Calculated properties

Ti (P6/mmm, no. 191), [0001] axis strained uniaxially by -1.5% by LDA => electronic density of states near the Fermi level (within about 0.2 eV) 1.037 states/eV per atom, mean magnitude of the group velocity on the Fermi surface 2.144 10⁵ m/s, strain energy 2.820 meV atom⁻¹, axial stress under uniaxial loading (tensile positive) -3.671 GPa
MgLaAg2Al (I-4m2), on the lattice of MgLaCu2Al by optB88-vdW => electronic density of states near the Fermi level (within about 0.2 eV) 0.795 states/eV per atom
LaAlGa₂ (P3̄m1, no. 164) by HSE06 => electronic density of states near the Fermi level (within about 0.2 eV) 0.399 states/eV per atom
TiTaPdAl₃ (Amm2, no. 38) by r²SCAN => electronic density of states near the Fermi level (within about 0.2 eV) 0.418 states/eV per atom, direction-averaged Drude plasma frequency 3.553 eV, ⟨ρλ⟩ (orientational average) 18.30 10⁻¹⁶ Ω m²